Computed values

When interstitial Zn (Zn_i) diffusion in Zn4TeSe3 (#160) (ion charge: 2, path: the easiest that leads in all three directions) is calculated with r²SCAN+rVV10 on a learned potential's paths, the migration barrier Em for 3D percolation is 0.92 eV.
We ran r²SCAN on a learned potential's paths on Ca vacancy migration in Ca3Pd3Ge (#63) (path: the easiest that leads in all three directions) and found that its migration barrier Em for 3D percolation is 0.77 eV.